crystal & space group & expt. & theory & remark & result \\
\hline
ZrTiSn & P4/nmm, No. 129 & - & DFT-r2SCAN & - & resistivity times mean free path along worst axis 36.7 ×10⁻¹⁶ Ω m²; spin polarisation of current -1 % \\
Pd6Cu5In & Cmmm, No. 65 & - & DFT-r2SCAN & - & energy of formation -0.2 eV per atom \\
C6H10N4O4 & P-1 & - & r2SCAN+rVV10 & - & nearest neighbours (H–O) 0.97 Å; nearest neighbours (H–N) 1.01 Å; nearest neighbours (C–H) 1.08 Å; nearest neighbours (C–O) 1.22 Å; nearest neighbours (O–N) 1.27 Å; nearest neighbours (C–N) 1.30 Å \\
Tl3Mn2NpSe6 & C2/m, No. 12 & - & r2SCAN+rVV10 & - & sizes of spin moments (with spin-orbit coupling, Mn) 4.22 μB; sizes of spin moments (with spin-orbit coupling, Np) 2.96 μB; net spin moment (with spin-orbit coupling) 11.87 μB per formula unit \\
C24H36N10Ni & P-1 & - & r2SCAN with spin–orbit coupling & - & valence spin splitting 0.00 meV; valence spin splitting coefficient α 0.00 eV Å; conduction spin splitting 0.00 meV; conduction spin splitting coefficient α 0.00 eV Å \\
A15 trimolybdenum silicide & - & Debye temperature 450 K & DFT-r2SCAN & metallic, and in good metals electrons carry most of the heat & electronic thermal conductivity by Wiedemann Franz at 300 K 56 W/(m K); bulk over shear modulus 1.90; longitudinal sound speed 7.09 km/s; transverse sound speed 3.94 km/s; mean sound speed 4.39 km/s; Debye temperature 535 K; minimum lattice thermal conductivity 1.4 W/(m K) \\
Li2Y2NpS6 & C2/m & - & DFT-r2SCAN & - & calculated least direct gap 1.52 eV; calculated band gap with spin-orbit coupling 1.36 eV \\
rubidium germanium triiodide & Pna21, No. 33 & - & r2SCAN+rVV10 & - & quadrupole coupling size (Ge) 10.1 MHz; highest NQR line (Ge) 1.61 MHz \\
TaMnFeAl & F-43m & - & DFT-r2SCAN & - & interband ε2 (3 eV) 17; interband ε2 (5 eV) 11 \\
Sr2ScNbO6 & P21/c, No. 14 & - & DFT-HSE06 & - & calculated band gap 4.6 eV \\
CsCl-type LuHg & Pm-3m & - & DFT-r2SCAN & - & bulk modulus 82 GPa \\
YbPt3Ga2 & P6/mmm, No. 191 & - & DFT-r2SCAN & - & width of hyperbolic range 0.00 eV; mean interband ε2 from 800 to 2500 nm 47 \\